DFT results

InAl5As3Sb3 (P3m1), -1.5% biaxial strain in the (11-20) plane, other dimensions held
functional: r²SCAN
remark: without LO-TO splitting
highest zone-center phonon frequency: 386 cm-1

BaScSiF (P4/nmm)
functional: GGA-PBEsol
remark: without LO-TO splitting
highest zone-center phonon frequency: 311 cm-1

HgInF3 (Pm-3m, #221)
functional: DFT-LDA
remark: without LO-TO splitting
highest zone-center phonon frequency: 435 cm-1

iron diboride (P6/mmm, #191)
functional: GGA-PBEsol
remark: without LO-TO splitting
highest zone-center phonon frequency: 807 cm-1

HgAg2GeS2TeSe (P1, #1)
functional: MACE-MPA-0 (machine-learned potential)
remark: without LO-TO splitting
highest zone-center phonon frequency: 308 cm-1

Tl2NaKCl4 (P2/m, #10)
functional: MACE-MPA-0 (machine-learned potential)
remark: without LO-TO splitting
highest zone-center phonon frequency: 158 cm-1

Sn2Cu2Ca (C2/m, #12), -1.5% uniaxial strain along [001]
functional: HSE
remark: without LO-TO splitting
highest zone-center phonon frequency: 221 cm-1

Zn2La2AsSbO2 (P4mm, #99), +2.4% biaxial strain in the (001) plane
functional: GAM
remark: without LO-TO splitting
highest zone-center phonon frequency: 348 cm-1

GaLu3O6 (Cmc21, #36), at 12 GPa
functional: GGA-PBEsol
remark: without LO-TO splitting
highest zone-center phonon frequency: 708 cm-1

ZnNiGe (Pmmm, #47)
functional: HSE
remark: without LO-TO splitting
highest zone-center phonon frequency: 281 cm-1

rubidium bisulfide (Cmcm, #63), -2% biaxial strain in the (001) plane
functional: GGA-PBEsol
remark: without LO-TO splitting
highest zone-center phonon frequency: 2525 cm-1

ScHBr2 (P63/mmc, #194), on the lattice of LuHBr2
functional: r2SCAN+D3(BJ)
remark: without LO-TO splitting
highest zone-center phonon frequency: 939 cm-1

Cd2Au2YMg (P-3m1, #164), +1.5% biaxial strain in the (0001) plane, other dimensions held
functional: GGA-PBEsol
remark: without LO-TO splitting
highest zone-center phonon frequency: 234 cm-1

SnGaZn2Sr (Imm2, #44)
functional: GGA-PBEsol
remark: without LO-TO splitting
highest zone-center phonon frequency: 226 cm-1

Al2PBi (I-42d, #122)
functional: GGA-PBEsol
remark: without LO-TO splitting
highest zone-center phonon frequency: 415 cm-1

BeCaBaSb2 (Cmc21, #36), at 0.5 GPa
functional: GGA-PBEsol
remark: without LO-TO splitting
highest zone-center phonon frequency: 371 cm-1